We ran HSE06-D3//r²SCAN+rVV10 on HfI<sub>4</sub> on clean α-Al<sub>2</sub>O<sub>3</sub>(0001) (molecular adsorption, coverage 0.73 nm⁻²) (remark: not checked against measurements; at best metastable, as a reacted form is lower in r2SCAN+rVV10) and found that its adsorption energy, defined as E(adsorbate/surface) − E(surface) − E(free adsorbate) is -4.74 eV.
We ran rev-vdW-DF2 on the reaction Mo(EtCp)2* → Mo(cyclo[C(CH2CH2)CHCHCHCH])(EtCp)* + H* on Mo(110) (remark: this method puts whole depositions too far uphill) and found that its ΔE<sub>rxn</sub> (species adsorbed separately) is -0.44 eV.
When the reaction Si(CH3)(OC(CH3)(CHC(CH3)(O)))* → acac* + SiCH3* on Ir(111) (acac: acetylacetonate) is calculated with RPBE//rev-vdW-DF2 (remark: not checked against measurements), the ΔE<sub>rxn</sub> (species adsorbed separately) is 0.05 eV.
When a 7-layer stack of H-MoTe2 in AbA BcB CaC AbA BcB CaC AbA stacking (stacking notation starts at the bottom, capitals mark anions) is calculated with rev-vdW-DF2 with spin-orbit coupling (remark: not checked against measurements), the contribution of layer 6 from the bottom to the valence band maximum is 2 %, the contribution of layer 7 from the bottom to the valence band maximum is 98 %, the E<sub>CBM</sub>(0.63 Γ→K) − E<sub>vac</sub> (top side) is -4.413 eV, the layer-resolved CBM weight (layer 1, numbered bottom to top) is 29 %, the layer-resolved CBM weight (layer 2, numbered bottom to top) is 40 % and the layer-resolved CBM weight (layer 3, numbered bottom to top) is 22 %.
When an O atom (neighbours Ga at 1.79 Å (which has 4 O), Ga at 1.82 Å (4 O), In at 2.55 Å (4 O); 2.3 Å from the defect) at an O vacancy (charge 0; the missing O was bonded to 2 In and 1 Ga; nearest metals In at 1.0 Å, In at 2.2 Å, Ga at 2.9 Å, Ga at 3.4 Å and Zn at 3.7 Å) in amorphous InGaZnO4 (cooled at 270 K/ps) is calculated with LAK on r²SCAN geometries (remark: such values missed their lab check; a learned potential made the glass; the structure isn't a minimum in HSE06), the ¹⁷O quadrupolar coupling constant C_Q is -5.53 MHz and the electric field gradient asymmetry parameter is 0.53.
We ran harmonic transition-state theory on RPBE//rev-vdW-DF2 on the reaction Si2H6* → 2 SiH3* on Si-terminated TaSi2(10-12) (remark: an adsorbate has partly split; it probably has a faster way to split; no saddle, as the path falls straight to the products) and found that its log₁₀ of the forward rate constant k<sub>f</sub> (s⁻¹) at 200 °C is 10.5, its log₁₀ of the forward rate constant k<sub>f</sub> (s⁻¹) at 300 °C is 10.9 and its log₁₀ of the forward rate constant k<sub>f</sub> (s⁻¹) at 400 °C is 11.1.
When single Zn atom on freestanding GaS monolayer with one S vacancy in the top S layer (as adsorbed, incident from above, supercell with 63 atoms in the sheet) is calculated with r²SCAN+rVV10, the top filled electronic level, measured from the vacuum level on the side where the atom sits is -5.87 eV and the lowest unoccupied eigenvalue aligned to the electrostatic vacuum potential on the atom's side is -4.08 eV.
We ran DFT (r2SCAN) on a Hf atom (bonded to 7 O at 2.08 to 2.83 Å; 2.3 Å from the defect's centre; 3.0 Å into the amorphous HfO2 from the electrode's outer plane) at an O vacancy (4.3 Å into the amorphous HfO2 from the electrode's outer plane) in a stack of amorphous HfO<sub>2</sub> capacitor with TiN(001) electrodes (remark: one small model of the interface; the stack has a lower, rebuilt form) and found that its ground-state Bader charge of Hf is 2.47 e and its number of screening electrons drawn onto the core-hole atom in states within roughly 1 eV of the Fermi energy is 0.48.
We ran optB88-vdW//r²SCAN+rVV10 on the reaction SiMe3Cl → C3H8ClSi* + H* (by C-H scission; SiMe3Cl = chlorotrimethylsilane) on bare Cu(111) (0.88 nm² cell) (remark: r2SCAN+rVV10 missed its lab check on barriers) and found that its activation barrier relative to the adsorbed state is 1.56 eV and its E<sub>TS</sub> − E(separated reactants) is 1.02 eV.
We ran DFT (LDA) on wurtzite Ga<sub>0.75</sub>Sc<sub>0.25</sub>N alloyed with La at 2.08% of the cation sites (no applied stress, one SQS realization with cell contents Ga<sub>35</sub>Sc<sub>12</sub>LaN<sub>48</sub>) (remark: not checked against measurements) and found that its lattice constant a is 3.254 Å and its c-axis lattice constant is 5.167 Å.
We ran HSE06 on r²SCAN geometries on an O atom (neighbours Ga at 1.91 Å (which has 5 O), Zn at 1.92 Å (4 O), In at 2.06 Å (5 O); 2.33 Å from the defect) at interstitial H (charge 0; as H on metal; nearest metals Zn at 1.7 Å, Zn at 1.8 Å, In at 2.9 Å, In at 3.3 Å and In at 3.5 Å) in amorphous InGaZnO_x (In/Ga/Zn molar ratio 2/1/2) (remark: a learned potential made the glass; the structure isn't a minimum in HSE06; this form is never the stable one in HSE06) and found that its integrated s spin density within the atom's PAW sphere is 0.007 electrons and its p-orbital spin population in the atom's PAW sphere is 0.119 electrons.
When the aqueous conversion of [B(H2PO4)(OH)2] (trigonal planar, singlet, ligand bound by 1 phosphoryl O, protonated at phosphoryl O ×2) to [B(H2PO4)(OH)2(H2O)] (tetrahedral, singlet, ligand bound by 1 phosphoryl O, protonated at phosphoryl O ×2) (balanced by liquid water; ligand, in any protonation state: phosphate) is calculated with PBE0-D3(BJ)/SMD//B3LYP-D4 with no outer waters (remark: not checked against measurements), the standard Gibbs free energy change at 25 °C is 25.9 kJ mol⁻¹.
We ran r²SCAN+rVV10//rev-vdW-DF2 on cobalt triphosphide (#204) (remark: not checked against measurements) and found that its formation free energy at 200 °C with harmonic phonons, referenced to solid Co and black phosphorus is -0.496 eV atom⁻¹, its formation free energy at 300 °C with harmonic phonons, referenced to solid Co and black phosphorus is -0.488 eV atom⁻¹ and its formation free energy at 400 °C with harmonic phonons, referenced to solid Co and black phosphorus is -0.481 eV atom⁻¹.
We ran r²SCAN+rVV10 + harmonic transition-state theory on rescaled r²SCAN geometries and vibrations on migration of the I interstitial in scandium trialuminide (#221) (host Al pushed off its site and replaced by I in the relaxed initial state) (remark: not checked against measurements; the small cell strains the interstitial, raising its energy; the small cell strains the saddle, raising its energy; most of the impurity would be trapped at vacancies, so a measured diffusivity would be lower) and found that its log₁₀[D(100 °C)/(m² s⁻¹)] is -25.2, its log₁₀[D(400 °C)/(m² s⁻¹)] is -17.1, its log₁₀[D(800 °C)/(m² s⁻¹)] is -13.3, its effective activation energy of diffusivity, −k<sub>B</sub> d(ln D)/d(1/T), at 400 °C is 1.35 eV and its log10 D<sub>0</sub> (D<sub>0</sub> in m²/s, T = 400 °C) is -6.9.
We ran PBE0-D3(BJ)//ωB97X-D3(BJ) on the gas-phase dissociative electron attachment e⁻ + ZnPh → Zn + Ph⁻ (remark: not checked against measurements) and found that its 0 K thermochemical limit for the reaction is 0.14 eV.
We ran harmonic transition-state theory on RPBE//rev-vdW-DF2 on the reaction CpH* → (Cp)* + H* on Mo/N-terminated β-Mo2N(001) and found that its log₁₀ of the forward rate constant k<sub>f</sub> (s⁻¹) at 200 °C is 1.4, its log₁₀ of the forward rate constant k<sub>f</sub> (s⁻¹) at 300 °C is 3.6, its log₁₀ of the forward rate constant k<sub>f</sub> (s⁻¹) at 400 °C is 5.2, its log10 of the reverse rate constant in s⁻¹ at 300 °C, per site at unit coverages is 3.6 and its log₁₀ of the surface reaction probability per collision from the gas phase at 300 °C is -4.7.
We ran DFT (r2SCAN) on a Ga vacancy with added H near the interface of amorphous SiO2 on amorphous InGaZnO4 (model 2) (2.4 Å deep in a-InGaZnO<sub>4</sub>, measured from interface 1) (remark: one site in one model; a metastable level in HSE06; the glass itself may hold the carrier; the defect moves or rebonds away from this site; includes a wider rearrangement of the stack; its depth differs with its charge; the same calculation in HSE06 missed its lab check) and found that its (0/-1) charge transition level above the a-InGaZnO<sub>4</sub> VBM is 1.34 eV.
We ran RPBE on C diffusion in the fcc Ag matrix, away from grain boundaries (remark: the same calculation in r2SCAN missed its lab check) and found that its migration barrier of the interstitial C is 0.71 eV.
We ran optB88-vdW//r²SCAN+rVV10 on the reaction Hf(NMe2)4 → C8H23HfN4* + H* (by C-H scission; Hf(NMe2)4 = tetrakis(dimethylamido)hafnium) at a full inhibitor layer of (dimethylamino)trimethylsilane (bound by SiMe3(NMe2) → SiC5H14N* + ½ H2; 2.0 per nm²) on clean (0001) facet of Co (in-plane cell area 1.47 nm²) (remark: not checked against measurements; an unconfirmed saddle; the inhibitors move aside, over an unknown barrier) and found that its E<sub>TS</sub> − E(separated reactants) is -0.06 eV and its activation barrier relative to the adsorbed state is 1.05 eV.
When the gas-phase reaction Ru(C6H6)(cod) → Ru(cod) + C6H6 (cod: 1,5-cyclooctadiene) is calculated with a collision-limit estimate on ωB97M-V//PBE0-D3(BJ) (remark: not checked against measurements; unsure, as CCSD(T) disagrees), the upper-bound log10 k(p→∞) at 200 °C, with k in s⁻¹ is -8.2, the upper-bound log10 k(p→∞) at 300 °C, with k in s⁻¹ is -3.4 and the upper-bound log10 k(p→∞) at 400 °C, with k in s⁻¹ is -0.1.
When a H<sub>i</sub> center in indium(III) phosphide (-1 charge state, excluding phonon scattering by free carriers) is calculated with r²SCAN + T-matrix and Boltzmann transport (remark: this method missed its lab check on dopants that give free carriers; the defect's scattering is probably a little low; rough, as an atom is too loosely held to be harmonic), the lattice heat conductivity for 1 × 10¹⁷ defects per cubic centimetre at 300 K is 63.9 W/m·K, the phonon heat conductivity for 1 × 10¹⁸ defects per cubic centimetre at 300 K is 61.0 W/m·K, the κ<sub>L</sub> at 300 K with 1 × 10¹⁹ defects/cm³ is 46.5 W/m·K, the κ<sub>latt</sub>(300 K) at a defect concentration of 1×10²⁰ cm⁻³ is 19.3 W/m·K and the phonon thermal conductivity at 300 K and a defect density of 1 × 10²¹ cm⁻³ is 4.96 W/m·K.
When an O atom (neighbours Ga at 1.80 Å (which has 4 O), In at 2.05 Å (5 O), Zn at 2.18 Å (5 O); 2.7 Å from the defect) at interstitial H (charge -1; as H on metal; nearest metals Zn at 1.6 Å, Ga at 1.8 Å, Zn at 2.8 Å, Zn at 2.9 Å and Ga at 2.9 Å) in amorphous InGaZnO_x (In/Ga/Zn molar ratio 1/3/2) is calculated with r²SCAN ΔSCF (remark: not checked against measurements; a learned potential made the glass; usually not the lowest form at this charge; without the cell's charged background, about 0.2 eV higher per unit of positive charge), the oxygen 1s core-level binding energy minus its mean value in the film without defects is -0.72 eV.
We ran ωB97M-V//PBE0-D3(BJ) on the gas-phase reaction [BMe2Et]2 → 2 BMe2Et (remark: not checked against measurements; the dimer is a loose pair) and found that its ΔH_298K of dissociation is 11.8 kJ mol⁻¹, its ΔG<sub>rxn</sub> at 298 K and 1 bar is -34 kJ mol⁻¹, its ΔG<sub>rxn</sub> at 500 K and 1 bar is -68 kJ mol⁻¹ and its ΔG<sub>rxn</sub> at 700 K and 1 bar is -102 kJ mol⁻¹.
We ran HSE06 on r²SCAN geometries on a Ga atom (bonded to 6 O; 2.89 Å from the defect) at interstitial H (charge +1; as a hydroxyl; nearest metals Zn at 2.2 Å, Zn at 2.4 Å, Zn at 2.5 Å, Ga at 2.7 Å and Zn at 2.9 Å) in amorphous Ga-Zn oxide (Ga:Zn = 2:1) (remark: such values missed their lab check; a learned potential made the glass) and found that its quadrupole interaction constant C_Q of the ⁷¹Ga nucleus is -20.5 MHz.